Calculated properties

* Sb$_3$Sc$_4$Se in #65: r2SCAN (remark: +1.07 eV on another face) ΔE(H*) − ΔE(NH$_2$*) computed with r2SCAN 0.84 eV